Calculations on the reaction Ru(tmm)(CO)3 → Ru(tmm)(CO)2* + CO (Ru(tmm)(CO)3 = tricarbonyl(trimethylenemethane)ruthenium) at a full inhibitor layer of HCOOH (bound by HCOOH + OH* → CHO2* + H2O; 4.1 per nm²) on non-crystalline SiO₂ with 4.1 surface OH groups per square nanometer (surface cell area 1.45 nm², p = 10 Pa) with transition-state theory on optB88-vdW//r2SCAN+rVV10 (remark: not checked against measurements; one patch of a glass that a learned potential made; the separated products may be too high; the slab has a lower form; with estimated vibrations) yield an Arrhenius activation energy for product desorption into the gas phase at 250 °C of 0.29 eV and a lg(k_des/s⁻¹) for gaseous product desorption, T = 250 °C of 12.4.